Computed values

At the HSE06 level, interstitial titanium (Ti_i) in β-silicon nitride (charge +2, spin 1, about S6 symmetry, nucleus: Ti with 6 N at 2.39 Å, part of the defect and with the most spin) (remark: transition-metal guests' couplings missed their lab check; much of the isotropic part may be the PAW potential's error; the orbital term is left out, and may be large) shows a principal titanium-47 hyperfine parameter closest to zero of 38.4 MHz, a ⁴⁷Ti principal hyperfine coupling constant (intermediate in magnitude) of 39.4 MHz, a ⁴⁷Ti principal hyperfine coupling constant (largest in magnitude) of 39.4 MHz and a core-polarization contribution to the ⁴⁷Ti isotropic hyperfine coupling of 51.2 MHz.

At the ωB97M-V//PBE0-D3(BJ) level, the gas-phase reaction Cr(CO)5(NCMe) → Cr(CO)5 + MeCN (NCMe: acetonitrile) (remark: this method missed its lab check) shows a bond dissociation energy at 298 K (as an enthalpy) of 116.7 kJ/mol, a free energy change ΔG for the reaction at 298 K, 1 bar of 70 kJ/mol, a free energy change ΔG for the reaction at 500 K, 1 bar of 35 kJ/mol and a free energy change ΔG for the reaction at 700 K, 1 bar of 1 kJ/mol.

At the r²SCAN on HSE06 geometries level, Cl on Si's site in diamond cubic Si (Fd-3m) (charge +2, spin 1/2, about C2v symmetry, nucleus: Si with 4 Si at 2.35 to 2.36 Å, 3.89 Å from the atom with the most spin, mean of 2 alike) (remark: the isotropic part lacks core polarization) shows a Fermi-contact hyperfine coupling a for silicon-29 of -8.61 MHz and a ²⁹Si anisotropic hyperfine parameter b (with A∥ = a + 2b) of -0.85 MHz.

At the HSE06 on r²SCAN geometries level, a Ga atom (bonded to 4 O; 3.68 Å from the defect) at an O vacancy (charge +2; the missing O was bonded to 2 In, 1 Ga and 1 Zn; nearest metals In at 2.1 Å, Ga at 2.2 Å, Zn at 2.5 Å, Zn at 3.6 Å and In at 3.6 Å) in amorphous 1:3:2 indium-gallium-zinc oxide (remark: such values missed their lab check; a learned potential made the glass) shows a ⁷¹Ga NMR quadrupolar coupling parameter C_Q of 8.8 MHz.